At the r²SCAN level, the (11-20) surface of CeMgZr3N6 (space group R3m) shows a surface energy of 1.55 J/m².
At the r²SCAN level, Na$_{2}$Th$_{8}$(CN$_{2}$)$_{5}$N$_{8}$ (space group I4/mmm) shows a density of 6.80 g/cm³, an energy above competing phases of 146 meV/atom and a cohesive energy of 6.45 eV/atom.